First-principles data

DFT (LDA) gives the (110) surface of Pt5Au4 (space group I4/mmm) (12.0 Å film) a work function φ of 5.60 eV.
DFT (r2SCAN) gives the neutral Ni_Cu defect in CoNiCuSi (space group F4̄3m) (cell size N_atoms = 32) a mean radial displacement of the defect's first coordination shell (positive outward) of -0.019 Å and a largest displacement of a host atom of 0.033 Å.
r²SCAN+rVV10 gives Li substituting for Cd in CdP2 (space group Pna21) (1 in 8) a substitution energy E_sub of 0.20 eV.
DFT (r2SCAN) predicts that YScAsTe (space group R3m) has a calculated E_gap of 0.00 eV.
TM gives ordered HfTa₀.₅Nb₁.₅C₃ (space group P3̄m1) a DOS within ~0.4 eV of E_F of 0.307 states/eV per atom.
HSE06+D3(BJ) predicts that Sn substituting for Zr in ZrTe5 (space group Cmcm) (1 in 6) (remark: doubtful) has a substitution energy E_sub of 4.69 eV.
DFT (PBEsol) gives SrAg₃Al₂ (space group P6/mmm) a formation energy from the elements of -0.26 eV per atom.
DFT (PBEsol) predicts that MgCuAs (space group P3m1) has a formation energy from the elements of -0.31 eV per atom.